[r2SCAN+SOC] (11-20)-oriented BaPdP surface (P6_3/mmc, hexagonal), 10.4 Å film (remark: doubtful): density of states within about 0.2 eV of the Fermi level = 0.719 states/eV per atom
[PBEsol] Ag9In2Bi (P4/mmm, tetragonal): density of states within about 0.4 eV of the Fermi level = 0.286 states/eV per atom